crystal & system & functional & remark & transition-state energy relative to the gas-phase reactant [eV] \\
\hline
*HCOOH → *COOH + *H on CH3*-precovered Ru(0001), 5.9 CH3* nm⁻² & in-plane cell area 1.02 nm² & r²SCAN+rVV10//rev-vdW-DF2 & the same calculation in rev-vdW-DF2 missed its lab check on clean surfaces' barriers; any barrier to entering the layer is left out & -0.55 \\